| compound | space group | system | method | remark | result |
|---|---|---|---|---|---|
| Ti₇Nb₃Ga₃Sb₃ | P-62m | neutral Sb vacancy (V_Sb), 32-atom host supercell | DFT-r2SCAN | doubtful: the average over energy may be far from the value at the Fermi level itself, and can even change the other way | density of states within about 0.4 eV of the Fermi energy 0.843 states/eV per atom |
| Ge₆Si₅C₃ | Cm | - | DFT-PBEsol | - | density of states within about 0.4 eV of the Fermi energy 0.093 states/eV per atom |
| Zr₂PtSi₂ | P4/mbm | Cu on the Pt site (Cu_Pt), 1 out of 6 | r²SCAN+SOC | - | density of states within about 0.4 eV of the Fermi energy 0.402 states/eV per atom |
| Sc₄IrAl₃ | Pmmm | neutral antisite Sc on the Ir sublattice (Sc_Ir), relative to the pure elements, supercell of 32 atoms | MACE-MPA-0 (machine-learned potential) | - | formation energy E_f 2.6 eV |
| Zr₂Sn₂S₇Se | P3m1 | - | HISS | - | theoretical widest DOS gap near the Fermi level EF 1.681 eV; theoretical E_LUMO − E_HOMO 1.681 eV |
| Sr₂RuCoSi₂ | P-4m2 | - | DFT-r2SCAN | - | elastic tensor component C33 29.28 GPa; elastic tensor component C44 18.19 GPa; νH 0.179; polycrystalline longitudinal elastic wave velocity vl 4.160 km s⁻¹; transverse wave speed cT in a polycrystalline solid 2.602 km s⁻¹; elastic Debye temperature θD 294.6 K |
| HfMoFe4 | F-43m | Zr substituting for Hf, 1 in 4 | DFT-PBEsol | - | substitutional energy 0.2 eV |
| Cd₅SSe₃Te | R3m | - | PBEsol+D3 | doubtful: it includes the strain energy of another functional's geometry | formation energy per atom -0.5 eV per atom |
| Cu2TiTe3 | - | sheet | r²SCAN-L | - | density of states within about 0.4 eV of the Fermi energy 0.281 states/eV per atom |
| Sn₂Ge₃Se₂Te₃ | R3m | neutral antisite Se on the Te sublattice (Se_Te) (next to 3 Ge), 40-atom host supercell | DFT-r2SCAN | - | mean radial displacement of the defect's first coordination shell (positive outward) -0.106 Å; maximum displacement of a host atom from its unrelaxed position 0.171 Å |
| YAlSi₂ | P-3m1 | (10-11) face, slab thickness = 16.9 Å | vdW-DF2 | - | density of states within about 0.2 eV of the Fermi energy 0.333 states/eV per atom |
| In₅Ga₃PAs₇ | Pmm2 | Al on the Ga site (Al_Ga) (next to 3 As and 1 P), 1 out of 6 | DFT-r2SCAN | - | substitutional energy -0.4 eV |
| Ti₃Ru | Fm-3m | - | DFT-PBEsol | without LO-TO splitting | highest-frequency Γ mode without LO–TO splitting 235 1/cm |
| Sb₃Te₂ | R-3m | I on the Te site (I_Te), 1 out of 26 | PET-OMAD-S (machine-learned potential) | doubtful: it relaxed to a cell whose proportions differ from the given one's by over 8% | substitutional energy -0.4 eV |
| In₇N₃P₃As | Cm | Zn on the In site (Zn_In) (site 3 of 7), 1 out of 14 | DFT-r2SCAN | - | density of states within about 0.4 eV of the Fermi energy 0.122 states/eV per atom |
| In₄Al₄As₅Sb₃ | Cm | P on the As site (P_As) (site 3 of 5), 1 out of 10 | DFT-HSE06 | doubtful: it includes the strain energy of another functional's geometry | substitutional energy 0.1 eV |